Simulation summary

r²SCAN+rVV10 run on ZrTi3Si4 in Pm finished: average DOS within approximately ±0.2 eV of the Fermi level = 0.267 states/eV per atom
HSE06@PBE run on Ba2HfZrO6 in P4/mmm, -1.5% uniaxial strain along [110] finished: theoretical bandgap = 5.09 eV
HSE06@PBE run on BiSb3Se6, 2D sheet finished: theoretical min. direct gap = 1.302 eV
r2SCAN run on InAlPAs in Pmm2 finished: theoretical bandgap = 1.51 eV
PBE+D4 run on BaAg2Ga in R-3m, +1% biaxial strain in the (0001) plane finished: average DOS within approximately ±0.2 eV of the Fermi level = 0.580 states/eV per atom
r2SCAN run on GeBi2Se2Te2, sheet, +2% uniaxial strain in its plane, at right angles to a shortest lattice vector (remark: doubtful) finished: ionization potential = 4.61 eV
PET-OMat-S (machine-learned potential) run on MgO (magnesia) in P42/mnm finished: energy difference ΔE with respect to the wurtzite phase = 23.25 meV atom⁻¹
PBEsol run on Cr2Tl in I4/mmm, +1.5% uniaxial strain along [001] finished: average lateral strain = -0.550 %